According to optB88-vdW, a neutral carbon vacancy defect (v<sub>C</sub>) (next to 1 Hf and 5 Ta) in orthorhombic Ta<sub>3</sub>HfC<sub>4</sub> (Cmmm) (pure-element reservoirs, 32-atom supercell) (remark: doubtful: it includes the strain energy of another functional's geometry) has an E<sub>f</sub> of 0.89 eV.